Task: estimate the r2SCAN meta-GGA result for a (10-11) slab of CuGeAsS (#160) (top layer half a layer of S, then Ge).
Answer: workfunction 4.52 eV

Task: estimate the r2SCAN meta-GGA result for a (010) slab of Mo2InBi3O12 (#15) (top layer 4 O, then 2 Mo, Bi, 4 O (out of 6 O), 2 O (out of 6 O), 2 Bi, In and 2 O).
Answer: specific surface energy 0.63 J m-2

Task: estimate the r2SCAN meta-GGA result for neutral V(N) in ζ-Mn2N (#60) (N-rich limit).
Answer: energy of formation with atoms fixed at their unrelaxed positions 1.40 eV and change in total magnetization 0.2 μ_B

Task: estimate the r2SCAN+rVV10 result for FeNiSe4 (#12).
Answer: E_exf per unit area 26.4 meV/Å^2, layer exfoliation energy (ΔE_exf) 94 meV per atom, monolayer DOS at E_F 0.33 per eV per atom, Φ_monolayer 5.28 eV and net moment μ_net of the free-standing layer 1.77 μB per formula unit